beta-AlLi, (110) facet, 11.2 Å film
functional: LDA
WF: 4.20 eV